At the DFT (r2SCAN) level, chalcopyrite cadmium silicon arsenide (#122) (temperature: 300, grain: 50) shows a r2SCAN Boltzmann-transport lattice thermal conductivity κ_l along the best-conducting direction at room temperature of 7.97 W/(m K), an isotope-pure κ_ph at room temperature, averaged over directions (BTE, r2SCAN) of 7.79 W/(m K), a r2SCAN BTE 4ph share of heat-carrying phonon scattering at room temperature of 13.6 %, a phonon mean free path at which the normalized cumulative κ_L reaches 0.5 (BTE with r2SCAN, T = 300 K) of 248.3 nm, a r2SCAN phonon thermal conductivity in the a direction at room temperature from Boltzmann transport theory of 7.97 W/(m K) and a κ_ph(300 K) parallel to b from the Peierls–Boltzmann equation at the r²SCAN level of 7.97 W/(m K).
At the DFT (r2SCAN) level, CuSi2O5 (#62) (temperature: 300) (remark: without scattering by spins) shows a r2SCAN Boltzmann-transport lattice thermal conductivity κ_l along the best-conducting direction at room temperature of 13.37 W/(m K), an isotope-pure κ_ph at room temperature, averaged over directions (BTE, r2SCAN) of 6.70 W/(m K), a r2SCAN phonon thermal conductivity in the a direction at room temperature from Boltzmann transport theory of 1.99 W/(m K), a κ_ph(300 K) parallel to b from the Peierls–Boltzmann equation at the r²SCAN level of 13.37 W/(m K) and a κ_L along c at room temperature (r2SCAN-BTE) of 4.42 W/(m K).
At the r²SCAN+rVV10 level, MgZn3S4 (#121) (temperature: 300) shows a r2SCAN Boltzmann-transport lattice thermal conductivity κ_l along the best-conducting direction at room temperature of 19.89 W/(m K), an isotope-pure κ_ph at room temperature, averaged over directions (BTE, r2SCAN) of 20.65 W/(m K), a r2SCAN BTE 4ph share of heat-carrying phonon scattering at room temperature of 13.1 %, a phonon mean free path at which the normalized cumulative κ_L reaches 0.5 (BTE with r2SCAN, T = 300 K) of 288.7 nm, a r2SCAN phonon thermal conductivity in the a direction at room temperature from Boltzmann transport theory of 19.89 W/(m K) and a κ_ph(300 K) parallel to b from the Peierls–Boltzmann equation at the r²SCAN level of 19.89 W/(m K).
According to DFT (r2SCAN), PON (phosphorus oxynitride) (#9) has a r2SCAN Boltzmann-transport lattice thermal conductivity κ_l along the best-conducting direction at room temperature of 4.53 W/(m K).
At the DFT (r2SCAN) level, TlCuZrS3 (#63) (temperature: 300) shows a r2SCAN Boltzmann-transport lattice thermal conductivity κ_l along the best-conducting direction at room temperature of 2.57 W/(m K), an isotope-pure κ_ph at room temperature, averaged over directions (BTE, r2SCAN) of 1.69 W/(m K), a r2SCAN BTE 4ph share of heat-carrying phonon scattering at room temperature of 19.0 %, a phonon mean free path at which the normalized cumulative κ_L reaches 0.5 (BTE with r2SCAN, T = 300 K) of 5.3 nm, a r2SCAN phonon thermal conductivity in the a direction at room temperature from Boltzmann transport theory of 2.57 W/(m K) and a κ_ph(300 K) parallel to b from the Peierls–Boltzmann equation at the r²SCAN level of 0.47 W/(m K).
At the DFT (r2SCAN) level, CuZn2GaS4 (I-4) (temperature: 300) shows a r2SCAN Boltzmann-transport lattice thermal conductivity κ_l along the best-conducting direction at room temperature of 15.83 W/(m K), an isotope-pure κ_ph at room temperature, averaged over directions (BTE, r2SCAN) of 15.89 W/(m K), a r2SCAN BTE 4ph share of heat-carrying phonon scattering at room temperature of 14.5 %, a phonon mean free path at which the normalized cumulative κ_L reaches 0.5 (BTE with r2SCAN, T = 300 K) of 264.8 nm, a r2SCAN phonon thermal conductivity in the a direction at room temperature from Boltzmann transport theory of 15.53 W/(m K) and a κ_ph(300 K) parallel to b from the Peierls–Boltzmann equation at the r²SCAN level of 15.53 W/(m K).
According to r²SCAN+rVV10, MgBeSe2 (P-4m2) (temperature: 300) has a r2SCAN Boltzmann-transport lattice thermal conductivity κ_l along the best-conducting direction at room temperature of 27.63 W/(m K), an isotope-pure κ_ph at room temperature, averaged over directions (BTE, r2SCAN) of 27.82 W/(m K), a r2SCAN BTE 4ph share of heat-carrying phonon scattering at room temperature of 8.0 %, a phonon mean free path at which the normalized cumulative κ_L reaches 0.5 (BTE with r2SCAN, T = 300 K) of 87.5 nm, a r2SCAN phonon thermal conductivity in the a direction at room temperature from Boltzmann transport theory of 27.63 W/(m K) and a κ_ph(300 K) parallel to b from the Peierls–Boltzmann equation at the r²SCAN level of 27.63 W/(m K).
At the DFT (r2SCAN) level, AgGaTeS (Cc) (temperature: 300) shows a r2SCAN Boltzmann-transport lattice thermal conductivity κ_l along the best-conducting direction at room temperature of 1.29 W/(m K), an isotope-pure κ_ph at room temperature, averaged over directions (BTE, r2SCAN) of 1.06 W/(m K), a r2SCAN BTE 4ph share of heat-carrying phonon scattering at room temperature of 21.4 %, a phonon mean free path at which the normalized cumulative κ_L reaches 0.5 (BTE with r2SCAN, T = 300 K) of 43.9 nm, a r2SCAN phonon thermal conductivity in the a direction at room temperature from Boltzmann transport theory of 1.11 W/(m K) and a κ_ph(300 K) parallel to b from the Peierls–Boltzmann equation at the r²SCAN level of 0.95 W/(m K).
According to DFT (r2SCAN), Ru2HfSi (Fm-3m) (temperature: 300) has a r2SCAN Boltzmann-transport lattice thermal conductivity κ_l along the best-conducting direction at room temperature of 15.62 W/(m K), an isotope-pure κ_ph at room temperature, averaged over directions (BTE, r2SCAN) of 17.45 W/(m K), a r2SCAN BTE 4ph share of heat-carrying phonon scattering at room temperature of 5.0 %, a phonon mean free path at which the normalized cumulative κ_L reaches 0.5 (BTE with r2SCAN, T = 300 K) of 27.2 nm, a r2SCAN phonon thermal conductivity in the a direction at room temperature from Boltzmann transport theory of 15.62 W/(m K) and a κ_ph(300 K) parallel to b from the Peierls–Boltzmann equation at the r²SCAN level of 15.62 W/(m K).
According to r²SCAN+rVV10, W3MoS8 (P-6m2) has a r2SCAN Boltzmann-transport lattice thermal conductivity κ_l along the best-conducting direction at room temperature of 184.19 W/(m K).
At the DFT (r2SCAN) level, MgAs2O6 (P-31m) (temperature: 300) shows a r2SCAN Boltzmann-transport lattice thermal conductivity κ_l along the best-conducting direction at room temperature of 24.73 W/(m K), an isotope-pure κ_ph at room temperature, averaged over directions (BTE, r2SCAN) of 19.79 W/(m K), a r2SCAN BTE 4ph share of heat-carrying phonon scattering at room temperature of 4.1 %, a phonon mean free path at which the normalized cumulative κ_L reaches 0.5 (BTE with r2SCAN, T = 300 K) of 45.6 nm, a r2SCAN phonon thermal conductivity in the a direction at room temperature from Boltzmann transport theory of 24.73 W/(m K) and a κ_ph(300 K) parallel to b from the Peierls–Boltzmann equation at the r²SCAN level of 24.73 W/(m K).
At the r²SCAN+rVV10 level, InAl3As4 (I-42m) (temperature: 300) shows a r2SCAN Boltzmann-transport lattice thermal conductivity κ_l along the best-conducting direction at room temperature of 29.34 W/(m K), an isotope-pure κ_ph at room temperature, averaged over directions (BTE, r2SCAN) of 27.93 W/(m K), a r2SCAN BTE 4ph share of heat-carrying phonon scattering at room temperature of 12.7 %, a phonon mean free path at which the normalized cumulative κ_L reaches 0.5 (BTE with r2SCAN, T = 300 K) of 340.4 nm, a r2SCAN phonon thermal conductivity in the a direction at room temperature from Boltzmann transport theory of 29.34 W/(m K) and a κ_ph(300 K) parallel to b from the Peierls–Boltzmann equation at the r²SCAN level of 29.34 W/(m K).
At the DFT (r2SCAN) level, FeBeGe (#107) (temperature: 300) shows a r2SCAN Boltzmann-transport lattice thermal conductivity κ_l along the best-conducting direction at room temperature of 18.21 W/(m K), an isotope-pure κ_ph at room temperature, averaged over directions (BTE, r2SCAN) of 18.41 W/(m K), a r2SCAN BTE 4ph share of heat-carrying phonon scattering at room temperature of 3.9 %, a phonon mean free path at which the normalized cumulative κ_L reaches 0.5 (BTE with r2SCAN, T = 300 K) of 48.1 nm, a r2SCAN phonon thermal conductivity in the a direction at room temperature from Boltzmann transport theory of 18.21 W/(m K) and a κ_ph(300 K) parallel to b from the Peierls–Boltzmann equation at the r²SCAN level of 18.21 W/(m K).
According to DFT (r2SCAN), GaAl4N5 (#156) (temperature: 300, grain: 20) has a r2SCAN Boltzmann-transport lattice thermal conductivity κ_l along the best-conducting direction at room temperature of 187.55 W/(m K), an isotope-pure κ_ph at room temperature, averaged over directions (BTE, r2SCAN) of 149.74 W/(m K), a r2SCAN BTE 4ph share of heat-carrying phonon scattering at room temperature of 2.0 %, a phonon mean free path at which the normalized cumulative κ_L reaches 0.5 (BTE with r2SCAN, T = 300 K) of 183.1 nm, a r2SCAN phonon thermal conductivity in the a direction at room temperature from Boltzmann transport theory of 187.55 W/(m K) and a κ_ph(300 K) parallel to b from the Peierls–Boltzmann equation at the r²SCAN level of 187.55 W/(m K).
According to DFT (r2SCAN), Li2LuYFe2H12 (#156) has a r2SCAN Boltzmann-transport lattice thermal conductivity κ_l along the best-conducting direction at room temperature of 7.22 W/(m K).
At the r²SCAN+rVV10 level, Cs5SnAs2P (P21/c) (temperature: 300) shows a r2SCAN Boltzmann-transport lattice thermal conductivity κ_l along the best-conducting direction at room temperature of 0.23 W/(m K), an isotope-pure κ_ph at room temperature, averaged over directions (BTE, r2SCAN) of 0.21 W/(m K), a r2SCAN BTE 4ph share of heat-carrying phonon scattering at room temperature of 19.2 %, a phonon mean free path at which the normalized cumulative κ_L reaches 0.5 (BTE with r2SCAN, T = 300 K) of 1.4 nm, a r2SCAN phonon thermal conductivity in the a direction at room temperature from Boltzmann transport theory of 0.19 W/(m K) and a κ_ph(300 K) parallel to b from the Peierls–Boltzmann equation at the r²SCAN level of 0.22 W/(m K).